DFT results

| crystal | symmetry | case | method | lattice constant a [Å] | lattice constant c [Å] | density [g/cm³] | mean distance to the nearest neighbour [Å] |
|---|---|---|---|---|---|---|---|
| InAl<sub>3</sub>N<sub>2</sub>As<sub>2</sub> | P3m1, trigonal | P3m1-type order, 22% pairs of dissimilar atoms | PBE | 3.692 | 12.13 | 4.332 | 2.092 |